Computed values

At the r2SCAN on HSE06 geometries level, a pair made of a Ti-on-Hf substitution and an O-site vacancy in ferroelectric orthorhombic HfO₂ (q = +1, S = 1/2, 4-fold coordinated O site with a mean Hf–O distance of 2.18 Å, approximate C1 symmetry) (remark: the electron may be partly the host's own) shows a combined contribution of all hafnium atoms to the net spin magnetisation of 0.06 electrons, a combined contribution of all oxygen atoms to the net spin magnetisation of 0.13 electrons and a combined contribution of all titanium atoms to the net spin magnetisation of 0.81 electrons.

According to PBEsol on HSE06 geometries, a pair made of a Sr-on-Hf substitution and a W-on-Hf substitution in ordered Hf₀.₅Zr₀.₅O₂ [Pc, No. 7] (polar o-phase, layer-ordered Hf/Zr (alternating (001) planes), q = -2, S = 1 state, quasi-C1 symmetry) has a combined contribution of all hafnium atoms to the net spin magnetisation of 0.03 electrons, a combined contribution of all oxygen atoms to the net spin magnetisation of 0.48 electrons, a combined contribution of all strontium atoms to the net spin magnetisation of 0.00 electrons, a combined contribution of all tungsten atoms to the net spin magnetisation of 1.36 electrons and a combined contribution of all zirconium atoms to the net spin magnetisation of 0.12 electrons.

According to hybrid DFT (HSE06), a pair made of a Ti-on-Hf substitution and an Y-on-Hf substitution in HfSiO₄ [I4₁/amd, No. 141] (charge state 0, total spin 1/2, approximate point group C1) has a combined contribution of all hafnium atoms to the net spin magnetisation of 0.00 electrons, a combined contribution of all oxygen atoms to the net spin magnetisation of 1.03 electrons, a combined contribution of all silicon atoms to the net spin magnetisation of -0.01 electrons, a combined contribution of all titanium atoms to the net spin magnetisation of -0.02 electrons and a combined contribution of all yttrium atoms to the net spin magnetisation of 0.00 electrons.